| compound | space group | case | theory | computed band gap [eV] |
|---|---|---|---|---|
| HfZr₂TiO₈ | I4̄2m | (001) in-plane biaxial strain of -1% | HSE06 | 5.32 |
| TiPtSi | F-43m | +1% biaxial strain in the (110) plane | PBEsol+DMFT | 0.76 |
| HfNiSi₄ | R3̄m | - | HSE12s | 0.00 |
| Ba2AuP | Fm-3m | - | WC | 0.58 |
| TaNbPt₂S₆Se₂ | Cm | (001) in-plane biaxial strain of -1.5% | HSE06+D3(BJ) | 0.00 |
| ordered Ba₀.₂₅Ca₀.₇₅Te | P4/mmm | - | HSE06 | 2.21 |
| BaCaCu₄In₂ | Pmm2 | - | AM05 | 0.00 |
| In₂PBi | I4̄2d | - | HSEsol | 0.00 |